[LDA] NbHfS4 in P2/m, monoclinic: density of electronic states g(E) within roughly 0.2 eV on either side of the Fermi level = 0.378 states/eV per atom
[GGA-PBE] TaVS5 in Pmm2, sheet, 2 layers: density of electronic states g(E) within roughly 0.2 eV on either side of the Fermi level = 0.262 states/eV per atom
[PBE+D3(BJ)] 1T-VTe2 in P-3m1, sheet, 1 layer: density of electronic states g(E) within roughly 0.2 eV on either side of the Fermi level = 0.617 states/eV per atom, spin polarisation near the Fermi level = -18.93 %, maximum local spin moment = 0.719 Bohr magnetons
[GGA-PBEsol] VTiO4 in Cmmm, orthorhombic: density of electronic states g(E) within roughly 0.2 eV on either side of the Fermi level = 0.461 states/eV per atom, spin polarisation near the Fermi level = 97.36 %, maximum local spin moment = 0.735 Bohr magnetons
[GGA-PBEsol] Re2W5 (110) in C2/m, monoclinic, slab thickness = 4.3 Å: density of electronic states g(E) within roughly 0.2 eV on either side of the Fermi level = 1.003 states/eV per atom
[GGA-PBE] WGeSi (100) in I4mm, tetragonal, slab thickness = 6.5 Å: density of electronic states g(E) within roughly 0.2 eV on either side of the Fermi level = 0.722 states/eV per atom
[r²SCAN] Ni2AsBi (11-20) in P-6m2, hexagonal, slab thickness = 3.8 Å: density of electronic states g(E) within roughly 0.2 eV on either side of the Fermi level = 0.561 states/eV per atom
[GGA-PBEsol] Ni2GaAs in Pmn21, (100) surface, 5.1 Å film: density of electronic states g(E) within roughly 0.2 eV on either side of the Fermi level = 0.659 states/eV per atom
[WC] InGaBi2 in P-4m2 (remark: doubtful): density of electronic states g(E) within roughly 0.2 eV on either side of the Fermi level = 0.244 states/eV per atom
[GGA-PBEsol] Cu2Co (100) in C2/m, monoclinic, slab thickness = 6.1 Å: density of electronic states g(E) within roughly 0.2 eV on either side of the Fermi level = 1.122 states/eV per atom, spin polarisation near the Fermi level = -68.18 %, maximum local spin moment = 1.569 Bohr magnetons
[GGA-PBE] AlV (110) in P4/mmm, tetragonal, slab thickness = 7.6 Å: density of electronic states g(E) within roughly 0.2 eV on either side of the Fermi level = 0.791 states/eV per atom
[GGA-PBE] Ni3Ru (100) in Pmmn, orthorhombic, slab thickness = 8.2 Å: density of electronic states g(E) within roughly 0.2 eV on either side of the Fermi level = 1.731 states/eV per atom
[r2SCAN+SOC] In3Ni2 (0001) in P-3m1, trigonal, slab thickness = 21.5 Å: density of electronic states g(E) within roughly 0.2 eV on either side of the Fermi level = 0.328 states/eV per atom
[vdW-DF-C09] Cu4Au in R-3m, rhombohedral: density of electronic states g(E) within roughly 0.2 eV on either side of the Fermi level = 0.288 states/eV per atom
[LDA] MnP-type NiSi (100), slab thickness = 10.4 Å: density of electronic states g(E) within roughly 0.2 eV on either side of the Fermi level = 0.398 states/eV per atom
[GGA-PBEsol] WAs in I41md, tetragonal: density of electronic states g(E) within roughly 0.2 eV on either side of the Fermi level = 0.616 states/eV per atom, average Fermi velocity = 4.190 10⁵ m/s
[GGA-PBE] Bi2Ag4Ca (10-10) in R-3m, rhombohedral, slab thickness = 4.2 Å (remark: doubtful): density of electronic states g(E) within roughly 0.2 eV on either side of the Fermi level = 0.198 states/eV per atom
[RPBE] WTa in Cmmm, orthorhombic: density of electronic states g(E) within roughly 0.2 eV on either side of the Fermi level = 0.760 states/eV per atom, average Fermi velocity = 6.236 10⁵ m/s
[GGA-PBEsol] AuSb2 (001) in Pa-3, cubic, slab thickness = 10.0 Å: density of electronic states g(E) within roughly 0.2 eV on either side of the Fermi level = 0.368 states/eV per atom
[GGA-PBEsol] GaMgN (100) in P4/nmm, tetragonal, slab thickness = 7.9 Å: density of electronic states g(E) within roughly 0.2 eV on either side of the Fermi level = 0.189 states/eV per atom
[GGA-PBEsol] anti-ThCr2Si2-type BiGd2O2 (101), slab thickness = 3.7 Å: density of electronic states g(E) within roughly 0.2 eV on either side of the Fermi level = 0.326 states/eV per atom, spin polarisation near the Fermi level = -3.59 %, maximum local spin moment = 6.757 Bohr magnetons
[optB88-vdW] Ir2B3 in C2/m, (100) surface, 15.7 Å film: density of electronic states g(E) within roughly 0.2 eV on either side of the Fermi level = 0.267 states/eV per atom
[GGA-PBE] hcp Cu: density of electronic states g(E) within roughly 0.2 eV on either side of the Fermi level = 0.327 states/eV per atom, average Fermi velocity = 9.556 10⁵ m/s
[GGA-PBEsol] ZrHfCN (11-20) in R3m, rhombohedral, slab thickness = 4.9 Å (remark: doubtful): density of electronic states g(E) within roughly 0.2 eV on either side of the Fermi level = 0.457 states/eV per atom